| Formula | Symmetry | Case | Functional | Calculated band gap [eV] |
|---|---|---|---|---|
| Zr5Ge | P-62m | - | HISS | 0.0 |
| monoclinic RbVS2O8 | C2/m | lattice parameters set to KVS2O8 values | HSE | 2.8 |
| triclinic C4H12F4O2Se2Sn2 | P-1 | ε = +2.4% along [100], all other strain components zero | r2SCAN+D3(BJ)-ATM | 4.0 |
| rhombohedral NaAg2InCl6 | R3 | - | DD-PBE0 | 4.1 |
| dimorphite (As4S3) | - | under an applied pressure of 1 GPa | HSE06+D3 | 2.7 |
| CoNi2Se4 | C2/m | +0.5% biaxial strain in the (010) plane | HSE | 0.0 |
| rhombohedral VMo2C2 | R-3m | - | optB88-vdW | 0.0 |
| orthorhombic V4CoNi3Si4 | Pmm2 | - | GGA-PBEsol | 0.0 |
| orthorhombic B4NP2Sb | Pmm2 | - | r²SCAN | 0.0 |
| Ta3Ga4 | Immm | - | r2SCAN+rVV10 | 0.0 |
| cubic CS2 | Pa-3 | -1.6% (001) biaxial strain | HSE06+D3 | 4.4 |
| cubic MnFe3 | Fm-3m | - | HSE | 0.0 |
| tetragonal Mo3Al4 | I4/mmm | lattice parameters set to Fe3Al4 values | HSE | 0.0 |
| cubic CrAlF6 | Fm-3m | - | PBEsol+DMFT | 4.9 |
| monoclinic PbZrSi2O7 | C2 | lattice parameters set to CaZrSi2O7 values | DD-r2SCANH | 6.0 |
| rhombohedral LaH2I | R-3m | - | HSE06+D3(BJ) | 3.0 |